## orthorhombic AuY [Cmcm], on the lattice of YPd
HSE results
calculated band-gap energy: 0.00 eV

## PdF4 [Fdd2], +2.4% biaxial strain in the (001) plane
mTASK results
calculated band-gap energy: 1.55 eV

## hexagonal GaNiTa [P-6m2]
GGA-PBEsol results
calculated band-gap energy: 0.00 eV

## tetragonal Y₈Si₅C [I-4]
WC results
calculated band-gap energy: 0.00 eV

## rhombohedral AlGa₂InSb₄ [R3m]
HSE results
calculated band-gap energy: 0.55 eV

## rhombohedral CoCrLa₂O₆ [R-3]
PBEsol+DMFT results
calculated band-gap energy: 2.36 eV

## Sb4Se3 [R-3m], +2% uniaxial strain along [1-100], other dimensions held
rev-vdW-DF2 results
calculated band-gap energy: 0.00 eV

## monoclinic Al₄GeO₈ [C2/m], -2% uniaxial strain along [100]
optB88-vdW results
calculated band-gap energy: 4.16 eV

## Hf2Mo3Pt [R-3m], on the lattice of Hf2Ta3Pt
GGA-PBEsol results
calculated band-gap energy: 0.00 eV

## Cs2ThSnS4 [P2/m]
GGA-PBEsol results
calculated band-gap energy: 1.13 eV

## trigonal Ga₂Au₂CaSr [P-3m1]
HSE12s+SOC results
calculated band-gap energy: 0.00 eV

## trigonal Nb₂Hf₂CN₃ [P-3m1]
HSE results
calculated band-gap energy: 0.00 eV

## tetragonal Ga₅CoHf [P4/mmm]
HSE results
calculated band-gap energy: 0.00 eV

## monoclinic PbCaSr₂Te₄ [P2/m], +1.5% uniaxial strain along [001], other dimensions held
HSE results
calculated band-gap energy: 2.76 eV

## CdMn2TiO6 [R3]
GW (G₀W₀@r2SCAN) results
calculated band-gap energy: 2.27 eV

## SnS2 [I-42d]
HSE12s results
calculated band-gap energy: 3.03 eV
observed: SnS2 (hexagonal, P-3m1): band gap 2.22 eV (300 K)